Simulation summary

- Si(100)-(2×1), with one H on each dimer atom, band of the umbrella of CH3 bonded to Si (3 modes per cell) at the reacting site after the step Si-H* + SiMe3(NMe2) → Si-SiMe3* + HNMe2, 1.2 nm² cell: r2SCAN+rVV10 (remark: not checked against measurements; this method's intensities are noisy on Si and Ge, and weak ones by twofold or more; the product may have lower forms) infrared intensity (per cell, field normal to the surface) 6.3 km/mol
- Ru(0001) (clean), band of the in-plane vibration of H bonded to three Ru (the higher in wavenumber of 2 such; one mode per cell) at the reacting site after the step N2H4 → NHNH2* + H* (N2H4 dissociates at a bond to H), cell area 1.0 nm²: r2SCAN+rVV10 (remark: not checked against measurements; the product may have lower forms) infrared intensity (per cell, field normal to the surface) 0.0 km/mol
- amorphous SiO2 with 4.1 OH per nm², band of the antisymmetric C-H stretch of CH3 bonded to Si (4 modes per cell) at the reacting site after the step O-H* + O-SiMe2(NMe2)* → (O)2SiMe2* + HNMe2 (earlier: SiMe2(NMe2)2 binds at O-H and loses NMe2 as HNMe2), 1.5 nm² cell: GGA-PBEsol (remark: not checked against measurements; one small patch, and a learned potential made the glass; the product may have lower forms) infrared intensity (per cell, field normal to the surface) 1.1 km/mol
- dimerized Ge(100)-(2×1) slab with one Ge–OH and one Ge–H bond per dimer (all Ge–OH on the same side of the row), band of the rock of CH2 bonded to C and N (mixed with the rock of CH3 bonded to C; rock of CH3 bonded to N; the higher in wavenumber of 2 such; 2 modes per cell) at the reacting site after the step O-H* + Hf(NEtMe)4 → O-Hf(NEtMe)3* + HNEtMe, cell area 1.3 nm²: GGA-PBEsol (remark: not checked against measurements; the product may have lower forms; rough, from few k-points) infrared intensity (per cell, summed over both in-plane directions) 31 km/mol
- hydroxylated m-ZrO2(-111) with 4.5 bridging OH/nm², band of the bend of OH bonded to two Zr (the 2nd highest in wavenumber of 4 such; one mode per cell) at the reacting site after the step O-H* + MoO2Cl2 → O-MoO2Cl* + HCl, cell area 1.3 nm²: r2SCAN+rVV10 (remark: not checked against measurements; the product may have lower forms) infrared intensity (per cell, field normal to the surface) 2.0 km/mol
- Si0.5Ge0.5(100)-(2×1), with one H on each dimer atom, band of the Ge-H stretch of GeH bonded to Ge and two Si (one mode per cell) at the reacting site after the step Si-H* + HfCl4 → Si-HfCl3* + HCl, 1.2 nm² cell: GGA-PBEsol (remark: not checked against measurements; one random arrangement of the alloy; the product may have lower forms; rough, from few k-points) infrared intensity (per cell, summed over both in-plane directions) 52 km/mol
- β-Si3N4(0001) with 6.0 NH2/nm² and 6.0 NH/nm², band of the antisymmetric deformation of CH3 bonded to N (4 modes per cell) at the reacting site after the step N-H* + SiMe3(NMe2) → N-SiMe2(NMe2)* + CH4, cell area 1.5 nm²: rev-vdW-DF2 (remark: not checked against measurements; the product may have lower forms) infrared intensity (per cell, field normal to the surface) 15 km/mol
- 4H-SiC(0001) with each surface Si atom singly terminated by hydrogen, band of the antisymmetric Mo-O stretch of O bonded to Mo (one mode per cell) at the reacting site after the step Si-H* + MoO2Cl2 → Si-MoO2Cl* + HCl, cell area 1.0 nm²: r2SCAN+rVV10 (remark: not checked against measurements; the product may have lower forms) infrared intensity (per cell, field normal to the surface) 0.0 km/mol
- hydroxylated α-Al2O3(0001) (15.3 bridging OH/nm²), band of the C-C stretch of CH bonded to two C and Hf (mixed with the bend of CH bonded to two C and Hf; the highest in wavenumber of 4 such; one mode per cell) at the reacting site after the step O-H* + Hf(MeCp)2Me(OMe) → O-Hf(MeCp)2(OMe)* + CH4, cell area 1.4 nm²: r2SCAN+rVV10 (remark: not checked against measurements; the product may have lower forms) infrared intensity (per cell, field normal to the surface) 0.1 km/mol
- hydroxyl-terminated monoclinic HfO2(-111) with 2.3 terminal and 2.3 bridged OH per nm², band of the O-H stretch of OH bonded to Hf (one mode per cell) at the reacting site before the step O-H* + HfCl4 → O-HfCl3* + HCl, cell area 1.3 nm²: r2SCAN+rVV10 (remark: not checked against measurements) infrared intensity (per cell, field normal to the surface) 12 km/mol
- (3 NH2 + NH3)/AlN(0001) with one adsorbate atop every surface Al, band of the torsion of NH2 bonded to Al (mixed with the wag of NH2 bonded to Al; the higher in wavenumber of 2 such; one mode per cell), cell area 1.0 nm²: rev-vdW-DF2 (remark: not checked against measurements; the slab has an unscreened polarization field) infrared intensity (per cell, field normal to the surface) 0.0 km/mol
- 2×1-reconstructed (001) face of Si0.25Ge0.75 otherwise covered with hydrogen, band of the rock of SiH3 bonded to Si (mixed with the motion of the slab's own bonds; 4 modes per cell) at the reacting site after the step Si2H6(g) → SiH3* + SiH3* (at the two atoms of one dimer (bare Si and bare Si)), cell area 2.5 nm²: rev-vdW-DF2 (remark: not checked against measurements; the product may have lower forms) infrared intensity (per cell, field normal to the surface) 1.0 km/mol
- hydroxylated w-ZnO(0001) with a bridging OH density of 5.6 nm⁻², band of the bend of OH bonded to Mo and Zn (the lower in wavenumber of 2 such; one mode per cell) at the reacting site after the step O-H* + MoO2Cl2 → O-MoO2Cl* + HCl, cell area 1.1 nm²: GGA-PBEsol (remark: not checked against measurements; the slab has an unscreened polarization field; the product may have lower forms; rough, from few k-points) infrared intensity (per cell, summed over both in-plane directions) 66 km/mol
- GaAs(110) surface with each top-layer Ga capped by one OH and each top-layer As by one H, band of the As-H stretch of AsH bonded to three Ga (6 modes per cell), cell area 1.4 nm²: rev-vdW-DF2 (remark: not checked against measurements) infrared intensity (per cell, field normal to the surface) 13 km/mol